Computed values

Within r²SCAN+rVV10, cubic CsCl (110) grown on cubic RbAu (110) is found to have a work of separation of 0.570 J/m², a shortest distance across of 3.39 Å and an interface dipole of -0.280 eV. Within r²SCAN+rVV10, delafossite PtCoO2 (0001) grown on orthorhombic TiSi (001) is found to have a work of separation of 5.77 J/m², a shortest distance across of 2.28 Å and a contact potential of 1.38 eV. Pbcn Mo2C(101) on P42/nmc HfO2(101) was studied in r²SCAN+rVV10 (remark: this method failed a lab check: work of separation), where its work of separation equals 1.88 J/m². cubic CaO (100) grown on cubic RuSi (100) was studied in r²SCAN+rVV10, where its work of separation equals 1.47 J/m², its shortest distance across equals 2.26 Å and its interface dipole equals -1.88 eV. TaN (11-20) [P-6m2] grown on hexagonal ZrNi3 (10-10) was studied in r²SCAN+rVV10, where its work of separation equals 4.52 J/m², its shortest distance across equals 2.17 Å and its contact potential equals 0.905 eV. R-3m YOF(0001) on C2/c Nb2O5(001) was studied in r²SCAN+rVV10, where its work of separation equals 0.711 J/m², its shortest distance across equals 2.07 Å and its interface dipole equals -1.11 eV. Within r²SCAN+rVV10, Fm-3m BaO(100) on I4/mmm Sr2ZnN2(001) is found to have a work of separation of 1.45 J/m², a shortest distance across of 2.51 Å and an interface dipole of 0.123 eV. Within r²SCAN+rVV10, the Ir (001)–monoclinic tungsten trioxide-structured WO3 (−101) interface (remark: this method failed a lab check: a work of adhesion's change between two substrates) is found to have a work of separation of 0.820 J/m², a work of adhesion (at most twice the metal's surface energy) of 0.819 J/m² and a contact angle of 140 degrees.